Calculated properties

Task: estimate the r²SCAN result for the (010) surface plane of tantalum vanadium oxide (TaVO5) (No. 11) (5.6 Å thick film).
Answer: γ_surf 0.6 J/m2

Task: estimate the PBE+D3(BJ) result for ordered Ge0.5SiSn0.5C (No. 156).
Answer: N(E) within ~0.4 eV of EF 0.114 states/eV per atom

Task: estimate the r²SCAN result for hafnium titanium carbide (HfTiC) (No. 65).
Answer: lattice parameter a 7.067 Å, lattice parameter b 7.668 Å, unit-cell parameter c 3.251 Å, mass per unit volume 8.988 g/cm³, mean distance to the closest neighbouring atom 2.176 Å and shortest nearest-neighbor distance 2.129 Å

Q: What does GGA-PBE give for the (100) surface plane of Ta-Mo compound TaMo (No. 65) (8.0 Å thick film)?
A: The N(E) within ~0.2 eV of EF is 1.104 states/eV per atom.